Simulation summary

## monoclinic HfO2(-111) hydroxylated to 2.3 bridged and 2.3 terminal OH groups/nm², Hf atom (in C4H13HfN2O; bonded to O and 2 N, and to 2 O of the surface) of the adsorbed product of the step O-Hf(NMe2)3* + H2O → O-Hf(NMe2)2(OH)* + HNMe2 (earlier: Hf(NMe2)4 binds at O-H and loses NMe2 as HNMe2), coverage 0.76 per nm²
HSE06 ΔSCF on r2SCAN+rVV10 geometries results
remark: its lab check passed, but had no case like this; its calibration, in a metal, may not carry over; the product may have lower forms; less sure for a transition metal in a compound
Hf 4f7/2 core-electron binding energy (CEBE) from the adsorbate-free substrate's vacuum level on a scale anchored to one measured line: 20.92 eV